DFT results

Calculations on the Ga₂O₃(100) (β-gallia structure)–Ru(0001) interface with r²SCAN+rVV10 (remark: this method failed a lab check: a work of adhesion's change between two substrates) yield a work of separation of 1.00 J/m^2, a work of adhesion Wad (at most 2γ_metal) of 1.00 J/m^2 and a Young–Dupré contact angle of 134 deg. With r²SCAN+rVV10, we obtain for a film of orthorhombic NiGe(001) on monoclinic ScTaO₄(010) (remark: this method failed a lab check: work of separation) a work of separation of 0.660 J/m^2. Calculations on a film of cubic SrPd₂(100) on hexagonal InN(101̄0) with r²SCAN+rVV10 (remark: this method failed a lab check: work of separation) yield a work of separation of 2.32 J/m^2. With r²SCAN+rVV10, we obtain for a film of tetragonal TaRu(101) on tetragonal SrS₂(001) (remark: this method failed a lab check: work of separation) a work of separation of 3.39 J/m^2. Calculations on Pm-3m BaZrO3(100) on P63mc CdS(10-10) with r²SCAN+rVV10 yield a work of separation of 0.752 J/m^2, a shortest nearest-neighbour distance across the interface of 2.24 Å and an interface dipole of -1.17 eV. Calculations on a film of cubic ThO₂(111) on tetragonal Ba₂ZnN₂(101) with r²SCAN+rVV10 yield a work of separation of 0.415 J/m^2, a shortest nearest-neighbour distance across the interface of 2.83 Å and an interface dipole of 0.507 eV. Calculations on Fm-3m DyH2(111) on Fm-3m K2Te(111) with r²SCAN+rVV10 (remark: this method failed a lab check: work of separation) yield a work of separation of 0.236 J/m^2. With r²SCAN+rVV10, we obtain for a film of cubic SrSe(100) on rhombohedral Ca₂PI(0001), lattice match 2 a work of separation of 0.196 J/m^2, a shortest nearest-neighbour distance across the interface of 3.40 Å and an interface dipole of 0.210 eV. With r²SCAN+rVV10, we obtain for Fm-3m Al(111) on P2/c ScNbO4(110) (remark: this method failed a lab check: work of separation) a work of separation of 0.867 J/m^2. With r²SCAN+rVV10, we obtain for a film of cubic Nb₃Pt(100) on tetragonal MoSi₂(001) a work of separation of 4.36 J/m^2, a shortest nearest-neighbour distance across the interface of 2.42 Å and a contact potential difference of -0.843 eV. Calculations on a film of tetragonal SrWO₄(101) on trigonal SrZn₂P₂(0001) with r²SCAN+rVV10 yield a work of separation of 0.612 J/m^2, a shortest nearest-neighbour distance across the interface of 2.08 Å and an interface dipole of -1.58 eV. With r²SCAN+rVV10, we obtain for a film of tetragonal W₂B(001) on fcc Cu(100) a work of separation of 4.71 J/m^2, a shortest nearest-neighbour distance across the interface of 2.59 Å and a contact potential difference of 0.471 eV. With r²SCAN+rVV10, we obtain for Fm-3m Ni(100) on I4/mcm Fe2B(001), fit 2 a work of separation of 5.62 J/m^2, a shortest nearest-neighbour distance across the interface of 2.05 Å and a contact potential difference of -0.499 eV. With r²SCAN+rVV10, we obtain for a film of body-centered cubic Ta(110) on cubic Fe(110) a work of separation of 5.20 J/m^2, a shortest nearest-neighbour distance across the interface of 2.59 Å and a contact potential difference of -0.0634 eV. With r²SCAN+rVV10, we obtain for a film of cubic LaSe(100) on monoclinic MgWO₄(010) (remark: this method failed a lab check: work of separation) a work of separation of 0.729 J/m^2. Calculations on the N-terminated MoN(112̄0) (δ-MoN structure)–CuZn(110) interface with r²SCAN+rVV10 yield a work of separation of 1.12 J/m^2, a work of adhesion Wad (at most 2γ_metal) of 1.12 J/m^2, a Young–Dupré contact angle of 108 deg and an interfacial spacing d of 1.09 Å. Calculations on Fm-3m YSe(100) on Fd-3m NdPt2(100) with r²SCAN+rVV10 yield a work of separation of 2.03 J/m^2, a shortest nearest-neighbour distance across the interface of 2.83 Å and a contact potential difference of -1.13 eV. With r²SCAN+rVV10, we obtain for Fm-3m NdSe(100) on Pm-3m HfRu(110) a work of separation of 1.91 J/m^2, a shortest nearest-neighbour distance across the interface of 2.78 Å and a contact potential difference of -1.91 eV. Calculations on a film of rhombohedral LiRhO₂(101̄4) on cubic InP(110), lattice match 2 with r²SCAN+rVV10 yield a work of separation of 1.44 J/m^2, a shortest nearest-neighbour distance across the interface of 2.20 Å and an interface dipole of -0.213 eV. Calculations on a film of cubic Si(110) on tetragonal CuGaSe₂(110) with r²SCAN+rVV10 yield a work of separation of 1.99 J/m^2, a shortest nearest-neighbour distance across the interface of 2.25 Å and an interface dipole of 0.265 eV. Calculations on a film of bct In(001) on D8m W₅Si₃(110), lattice match 4 with r²SCAN+rVV10 yield a work of separation of 2.39 J/m^2, a shortest nearest-neighbour distance across the interface of 2.67 Å and a contact potential difference of -0.624 eV. Calculations on a film of trigonal CaMg₂Bi₂(0001) on cubic InP(111)A, lattice match 3 with r²SCAN+rVV10 yield a work of separation of 1.07 J/m^2, a shortest nearest-neighbour distance across the interface of 2.59 Å and an interface dipole of -0.440 eV. With r²SCAN+rVV10, we obtain for the LiYF₄(101) (scheelite structure)–TiAl(101) interface (remark: this method failed a lab check: a work of adhesion's change between two substrates) a work of separation of 0.850 J/m^2, a work of adhesion Wad (at most 2γ_metal) of 0.851 J/m^2 and a Young–Dupré contact angle of 126 deg. Calculations on a film of body-centered cubic V(110) on tetragonal Y₂BiO₂(103) with r²SCAN+rVV10 yield a work of separation of 2.45 J/m^2, a shortest nearest-neighbour distance across the interface of 1.88 Å and a contact potential difference of 1.27 eV. Calculations on Pbcn AlTaO4(010) on P213 RuSi(110) with r²SCAN+rVV10 yield a work of separation of 1.20 J/m^2, a shortest nearest-neighbour distance across the interface of 1.77 Å and an interface dipole of -1.91 eV. Calculations on a film of cubic MgAl₂O₄(111) on benitoite-type BaTiSi₃O₉(112̄0) with r²SCAN+rVV10 yield a work of separation of 2.54 J/m^2, a shortest nearest-neighbour distance across the interface of 1.63 Å and an interface dipole of -1.31 eV. With r²SCAN+rVV10, we obtain for the ZrO₂(100) (polar orthorhombic hafnia structure)–Cr(110) interface (remark: this method failed a lab check: a work of adhesion's change between two substrates) a work of separation of 2.20 J/m^2, a work of adhesion Wad (at most 2γ_metal) of 2.20 J/m^2 and a Young–Dupré contact angle of 107 deg. With r²SCAN+rVV10, we obtain for Re(0001) on C-ended WC(0001) (tungsten carbide structure) a work of separation of 6.94 J/m^2, a work of adhesion Wad (at most 2γ_metal) of 6.41 J/m^2, a Young–Dupré contact angle of 0 deg and an interfacial spacing d of 1.49 Å. Calculations on a film of cubic CuI(110) on hexagonal MoTe₂(0001), lattice match 2 with r²SCAN+rVV10 yield a work of separation of 0.200 J/m^2, a shortest nearest-neighbour distance across the interface of 3.87 Å and an interface dipole of -0.173 eV. With r²SCAN+rVV10, we obtain for a film of monoclinic HfS₃(001) on monoclinic SrBiO₃(101̄) a work of separation of 0.661 J/m^2, a shortest nearest-neighbour distance across the interface of 1.60 Å and an interface dipole of 1.04 eV. With r²SCAN+rVV10, we obtain for I41/a CaZnF4(001) on Fm-3m MnSe(100) a work of separation of 0.982 J/m^2, a shortest nearest-neighbour distance across the interface of 2.10 Å and an interface dipole of -0.0101 eV. With r²SCAN+rVV10, we obtain for a film of hexagonal WS₂(0001) on GaSe(0001) [P6₃/mmc] a work of separation of 0.251 J/m^2, a shortest nearest-neighbour distance across the interface of 3.52 Å and an interface dipole of 0.0482 eV.